DFT results

An O atom (bonded to 3 In and 1 Zn; to 2 In and 1 Zn without the defect; 3.22 Å from the defect) at interstitial H (charge -1; as H on metal; nearest metals Zn at 1.7 Å, In at 1.8 Å, Zn at 2.9 Å, In at 3.2 Å and Ga at 3.3 Å) in InGaZnO4 in a low-density amorphous state at 4.75 g/cm³ was studied in DFT (r2SCAN) (remark: such values missed their lab check; a learned potential made the glass; usually not the lowest form at this charge; the sign means little, as η is near 1), where its ¹⁷O quadrupolar coupling constant C_Q equals 1.52 MHz and its asymmetry parameter η of the electric field gradient tensor equals 0.94. Within DFT (r2SCAN), an O atom (bonded to 2 In and 1 Zn at 1.90 to 2.06 Å) in amorphous multicomponent oxide with In, Ga and Zn cations in a mole ratio of 2:1:1 (defect-free, quenched sample 1) (remark: such values missed their lab check; a learned potential made the glass) is found to have a ¹⁷O quadrupolar coupling constant C_Q of 4.77 MHz and an asymmetry parameter η of the electric field gradient tensor of 0.42. Within DFT (r2SCAN), an O atom (bonded to 3 Ga; 2.90 Å from the defect) at an O vacancy holding one H (charge -1; as H on metal; the missing O was bonded to 3 Ga; nearest metals Ga at 1.9 Å, Ga at 1.9 Å, Ga at 2.3 Å, Zn at 3.2 Å and Ga at 3.3 Å) in amorphous Ga-Zn oxide (Ga:Zn = 2:1) (remark: such values missed their lab check; a learned potential made the glass; metals trap two of the electrons, and in HSE06 such forms are almost never as stable as charge +1) is found to have a ¹⁷O quadrupolar coupling constant C_Q of 5.44 MHz and an asymmetry parameter η of the electric field gradient tensor of 0.56. An O atom (bonded to 3 Zn at 1.90 to 1.94 Å) (the higher in coupling of 2 such) in amorphous Ga-Zn oxide (Ga:Zn = 1:5) (defect-free, quenched sample 1) was studied in DFT (r2SCAN) (remark: such values missed their lab check; a learned potential made the glass), where its ¹⁷O quadrupolar coupling constant C_Q equals 4.53 MHz and its asymmetry parameter η of the electric field gradient tensor equals 0.62. An O atom (bonded to 1 In, 1 Ga and 1 Zn at 1.83 to 2.25 Å) in amorphous In-Ga-Zn oxide (In:Ga:Zn = 3:1:1) (defect-free, quenched sample 3) was studied in r²SCAN with semicore states (remark: such values missed their lab check; a learned potential made the glass), where its ¹⁷O quadrupolar coupling constant C_Q equals 3.59 MHz. Within r²SCAN with semicore states, an O atom (bonded to 3 In at 2.04 to 2.13 Å) in amorphous In-Ga-Zn oxide (In:Ga:Zn = 2:2:1) (defect-free, quenched sample 5) (remark: such values missed their lab check; a learned potential made the glass) is found to have a ¹⁷O quadrupolar coupling constant C_Q of 4.89 MHz.